Calculated properties

Hf-substituted rutile TiO₂ (3 Hf_Ti per 8-f.u. cell), one quasi-random cell, stress-free, space group Imm2, the ideal rutile cell's axes a ≤ b, single domain at 0 K and fixed strain; LDA (remark: the same calculation in r2SCAN+rVV10 missed its lab check; the cell is polar, so this may be a frozen ferroelectric's response; undoped rutile TiO2 comes out much too soft); isotropic average of the static dielectric tensor: 64.7; static dielectric constant along a: 58.6; static dielectric constant along b: 58.6; c-axis static κ: 77.0
monoclinic (P21/c) ZrO2 with Ge on 6.25% of the cation sites, with the dopants filling adjacent cation planes in turn, normal to the polar phase's b axis, stress-free, Zr30Ge2O64 cell; HSE06; mean static relative permittivity at constant strain: 18.8; lowest principal low-frequency permittivity at constant strain, electronic plus ionic: 16.0; intermediate principal low-frequency dielectric constant at constant strain, ionic plus electronic: 19.2; highest principal static k value at fixed strain: 21.0
HfO₂ (polar orthorhombic Pca2₁) doped with Er on 6.25% of the cation sublattice and charge-balanced by vacancies on 1.56% of O sites, (001) film, equibiaxial strain -2%, one SQS realization, cell contents Hf₃₀Er₂O₆₃; r2SCAN (remark: not checked against measurements); mean static relative permittivity at constant strain: 20.1; clamped out-of-plane dielectric constant of the film (static): 21.7; ⟨ε∞⟩: 4.67; static k value along the long a-axis at fixed strain: 17.8; ε22^S (static): 20.8; εc at fixed strain (static, polar axis): 21.7
oxygen-deficient m-HfO₂, S.G. P21/c, 1.56% of the oxygen sublattice vacant without charge compensation, Hf₃₂O₆₃ supercell, cell shape and volume relaxed to zero stress; HSE06 (remark: not checked against measurements); mean static relative permittivity at constant strain: 16.9; ⟨ε∞⟩: 4.40; lowest principal low-frequency permittivity at constant strain, electronic plus ionic: 14.2; intermediate principal low-frequency dielectric constant at constant strain, ionic plus electronic: 17.4; highest principal static k value at fixed strain: 19.2
6.25 cat.% Sr-doped monoclinic (P21/c) HfO₂ with charge-compensating vacancies on 3.12% of the oxygen sites and the dopants filling consecutive cation planes perpendicular to the c axis of the polar phase, Hf₃₀Sr₂O₆₂ supercell, cell shape and volume relaxed to zero stress; r2SCAN; mean static relative permittivity at constant strain: 17.5; lowest principal low-frequency permittivity at constant strain, electronic plus ionic: 15.1; intermediate principal low-frequency dielectric constant at constant strain, ionic plus electronic: 17.9; highest principal static k value at fixed strain: 19.4
monoclinic P21/c ZrO₂, polar-phase (101) in-plane lattice, ε∥ = -3%, this phase in its lowest-energy epitaxial orientation; r2SCAN (remark: not checked against measurements; the monoclinic phase is strongly distorted); mean static relative permittivity at constant strain: 25.4; static permittivity normal to the film (at fixed strain, with its long axis at about 45° to the film's normal, its twofold axis in the film's plane and the normal within its acute angle): 22.1; ⟨ε∞⟩: 4.85; lowest principal low-frequency permittivity at constant strain, electronic plus ionic: 17.6; intermediate principal low-frequency dielectric constant at constant strain, ionic plus electronic: 22.8; highest principal static k value at fixed strain: 35.6
perovskite-phase SrHfO₃ with Ba occupying 4 of the Sr sites in 8 formula units, one quasi-random cell, stress-free, space group Pmm2, pseudocubic axes a ≤ b ≤ c, single domain at 0 K and fixed strain; PBEsol (remark: the same calculation in r2SCAN+rVV10 missed its lab check; a very soft mode makes the permittivity uncertain along one axis); isotropic average of the static dielectric tensor: 40.0; static dielectric constant along a: 44.1; static dielectric constant along b: 39.7; c-axis static κ: 36.2
rutile TiO2 with 2 Al for Ti and 2 Sb for Ti in 8 formula units, lowest arrangement found, stress-free, space group Cmmm, the ideal rutile cell's axes a ≤ b, single domain at 0 K and fixed strain; PBEsol (remark: the same calculation in r2SCAN+rVV10 missed its lab check; undoped rutile TiO2 comes out much too soft); isotropic average of the static dielectric tensor: 48.1; static dielectric constant along a: 24.8; static dielectric constant along b: 24.8; c-axis static κ: 94.7
Hf₀.₅Zr₀.₅O₂ (polar orthorhombic Pca2₁) doped with Ca on 3.12% of the cation sublattice and charge-balanced by vacancies on 1.56% of O sites, (111) film, equibiaxial strain +2%, one SQS realization, cell contents Zr₁₆Hf₁₅CaO₆₃; LDA (remark: not checked against measurements); mean static relative permittivity at constant strain: 25.9; clamped out-of-plane dielectric constant of the film (static): 26.3; ⟨ε∞⟩: 5.26; static k value along the long a-axis at fixed strain: 21.9; ε22^S (static): 27.6; εc at fixed strain (static, polar axis): 28.4
monoclinic (P21/c) ZrO₂ with La on 6.25% and Gd on 6.25% of cation sites and compensating vacancies on 3.12% of O sites, fully relaxed, single Zr₂₈La₂Gd₂O₆₂ SQS; r²SCAN+rVV10; mean static relative permittivity at constant strain: 20.7; lowest principal low-frequency permittivity at constant strain, electronic plus ionic: 17.6; intermediate principal low-frequency dielectric constant at constant strain, ionic plus electronic: 21.3; highest principal static k value at fixed strain: 23.1
HfO₂ doped with 12.5% Mo (cation-site basis) in the polar orthorhombic Pca2_1 phase, with 6.25% cation vacancies (cation-site basis) as charge compensation, fully relaxed, single Hf₂₆Mo₄O₆₄ SQS; r2SCAN (remark: the cell is held, and may deform if free); mean static relative permittivity at constant strain: 28.5; static k value along the long a-axis at fixed strain: 21.4; ε22^S (static): 27.9; εc at fixed strain (static, polar axis): 36.2
tetragonal (P42/nmc) Hf0.5Zr0.5O2 with Ho on 6.25% of the cation sites and compensating vacancies on 1.56% of the O sites, stress-free, one quasi-random Hf15Zr15Ho2O63 cell; r²SCAN+rVV10 (remark: this method missed its lab check); mean static relative permittivity at constant strain: 46.5; lowest principal low-frequency permittivity at constant strain, electronic plus ionic: 20.6; intermediate principal low-frequency dielectric constant at constant strain, ionic plus electronic: 54.0; highest principal static k value at fixed strain: 64.8
tetragonal (P42/nmc) phase of HfO₂ doped with Sc on 18.8% of cation sites, with 4.69% of the O sites vacant for charge compensation, fully relaxed, single Hf₂₆Sc₆O₆₁ SQS; HSE06 (remark: the same calculation in r2SCAN+rVV10 missed its lab check; the tetragonal cell is distorted, and is tetragonal only on average; nearer to cubic than to tetragonal); mean static relative permittivity at constant strain: 23.3; lowest principal low-frequency permittivity at constant strain, electronic plus ionic: 21.4; intermediate principal low-frequency dielectric constant at constant strain, ionic plus electronic: 23.1; highest principal static k value at fixed strain: 25.3
tetragonal (P42/nmc) ZrO2 with Ba on 3.12% of the cation sites and compensating vacancies on 1.56% of the O sites, clamped to the polar phase's (111) plane at 0% biaxial strain, in its own lowest orientation, one quasi-random Zr31BaO63 cell; LDA (remark: the same calculation in r2SCAN+rVV10 missed its lab check; linear only in small fields); mean static relative permittivity at constant strain: 45.3; static εzz at fixed strain, z along the film normal and the fourfold axis at about 55° to z: 44.8; lowest principal low-frequency permittivity at constant strain, electronic plus ionic: 23.0; intermediate principal low-frequency dielectric constant at constant strain, ionic plus electronic: 54.3; highest principal static k value at fixed strain: 58.5
tetragonal (P42/nmc) phase of HfO₂ doped with Cd on 6.25% of cation sites, with 3.12% of the O sites vacant for charge compensation, fully relaxed, single Hf₃₀Cd₂O₆₂ SQS; HSE06 (remark: the same calculation in r2SCAN+rVV10 missed its lab check; the tetragonal cell is distorted, and is tetragonal only on average); mean static relative permittivity at constant strain: 27.8; lowest principal low-frequency permittivity at constant strain, electronic plus ionic: 23.5; intermediate principal low-frequency dielectric constant at constant strain, ionic plus electronic: 27.8; highest principal static k value at fixed strain: 32.2
tetragonal (P42/nmc) phase of Hf₀.₅Zr₀.₅O₂ doped with Al on 12.5% of cation sites, with 3.12% of the O sites vacant for charge compensation, -2% biaxial strain relative to the polar phase's (111) plane, lowest-energy orientation for this phase, one Hf₁₄Zr₁₄Al₄O₆₂ SQS cell; PBEsol (remark: the same calculation in r2SCAN+rVV10 missed its lab check; the tetragonal cell is distorted, and is tetragonal only on average); mean static relative permittivity at constant strain: 25.8; static εzz at fixed strain, z along the film normal and the fourfold axis at about 55° to z: 25.9; lowest principal low-frequency permittivity at constant strain, electronic plus ionic: 21.4; intermediate principal low-frequency dielectric constant at constant strain, ionic plus electronic: 25.4; highest principal static k value at fixed strain: 30.7
m-phase ZrO₂ (P21/c) containing aluminum at 9.38% and vanadium at 9.38% of all cations, fully relaxed, single Zr₂₆Al₃V₃O₆₄ SQS; PBEsol; mean static relative permittivity at constant strain: 22.2; lowest principal low-frequency permittivity at constant strain, electronic plus ionic: 17.6; intermediate principal low-frequency dielectric constant at constant strain, ionic plus electronic: 23.6; highest principal static k value at fixed strain: 25.6
a (111) superlattice of rock-salt SrO and BaO, 2 and 1 cation planes in turn, stress-free, space group P-3m1, pseudocubic axes a ≤ b ≤ c, single domain at 0 K and fixed strain; LDA (remark: not checked against measurements); isotropic average of the static dielectric tensor: 28.0; static εr normal to the layers: 26.4; static dielectric constant along a: 28.0; static dielectric constant along b: 28.0; c-axis static κ: 28.0
anatase polymorph of TiO₂ with 1 O-site vacancy and substitution of 2 Ti by Y per 8 formula units, minimum-energy configuration among those examined, no residual stress, sp. gr. P1, anatase parent-cell axes (a ≤ b), monodomain at constant strain and 0 K; PBEsol (remark: the same calculation in r2SCAN+rVV10 missed its lab check; the anatase cell is probably only metastable; the anatase cell is partly reconstructed); isotropic average of the static dielectric tensor: 21.6; static dielectric constant along a: 18.8; static dielectric constant along b: 24.3; c-axis static κ: 21.7
(La, Al) co-substituted perovskite SrTiO₃ (1 La on Sr sites and 1 Al on Ti sites per 4 formula units), lowest-energy configuration found, (001) film under 0% biaxial strain, space group P1, pseudocubic axes with a ≤ b, single domain, constant strain, 0 K; r²SCAN+rVV10 with PBEsol's Born charges and ε∞ (remark: this method missed its lab check; for one orientation of the dopants; the cell is polar, so this may be a frozen ferroelectric's response; omits the quantum motion that keeps real SrTiO3 non-polar); isotropic average of the static dielectric tensor: 156; out-of-plane static dielectric constant: 60.7; static dielectric constant along a: 107; static dielectric constant along b: 301; c-axis static κ: 60.7
rutile-phase TiO₂ containing 2 Ta in place of Ti and 2 N in place of O per 8 formula units, lowest-energy ordering found, stress-free lattice, symmetry P1, ideal rutile axes chosen so that a ≤ b, single domain, mechanically clamped response at 0 K; r²SCAN+rVV10 with PBEsol's Born charges and ε∞ (remark: this method missed its lab check; the cell is polar, so this may be a frozen ferroelectric's response; undoped rutile TiO2 comes out much too soft); isotropic average of the static dielectric tensor: 148; static dielectric constant along a: 147; static dielectric constant along b: 154; c-axis static κ: 143
monoclinic (P21/c) Hf0.5Zr0.5O2 with Al on 6.25% of the cation sites, Ga on 6.25% of the cation sites and compensating vacancies on 3.12% of the O sites, stress-free, one quasi-random Hf14Zr14Al2Ga2O62 cell; r2SCAN; mean static relative permittivity at constant strain: 18.2; lowest principal low-frequency permittivity at constant strain, electronic plus ionic: 16.0; intermediate principal low-frequency dielectric constant at constant strain, ionic plus electronic: 18.6; highest principal static k value at fixed strain: 20.1
m-phase HfO₂ (P21/c) containing scandium at 6.25% and tungsten at 3.12% of all cations, fully relaxed, single Hf₂₉Sc₂WO₆₄ SQS; r2SCAN; mean static relative permittivity at constant strain: 18.2; lowest principal low-frequency permittivity at constant strain, electronic plus ionic: 14.8; intermediate principal low-frequency dielectric constant at constant strain, ionic plus electronic: 18.9; highest principal static k value at fixed strain: 20.9
aluminum-doped ZrO₂, monoclinic P21/c polymorph, 18.8% cation-site substitution, 4.69% of O sites vacant as compensation, fully relaxed, single Zr₂₆Al₆O₆₁ SQS; HSE06; mean static relative permittivity at constant strain: 19.4; lowest principal low-frequency permittivity at constant strain, electronic plus ionic: 17.3; intermediate principal low-frequency dielectric constant at constant strain, ionic plus electronic: 20.0; highest principal static k value at fixed strain: 20.8